Simulation summary

When Zn-Si co-doped wurtzite AlN with 8.33% Zn and 8.33% Si on the cation sites ((0001) film at +1% biaxial strain, one quasi-random Al40Zn4Si4N48 cell, single domain) is calculated with r2SCAN+rVV10 (remark: this method missed its lab check), the out-of-plane d33,f of a substrate-clamped film is 4.49 pm/V. When polar orthorhombic (Pca21) ZrO2 with Mg on 6.25% of the cation sites and compensating vacancies on 3.12% of the O sites ((001) film at +2% biaxial strain, one quasi-random Zr30Mg2O62 cell) is calculated with PBEsol (remark: not checked against measurements; linear only in small fields), the mean static relative permittivity at constant strain is 30.1, the out-of-plane static relative permittivity of the film, strain-clamped is 35.6, the static relative permittivity ε_r along the long axis a at constant strain is 22.8, the b-axis static k value at fixed strain is 32.0 and the static dielectric constant along the polar c axis at fixed strain is 35.6.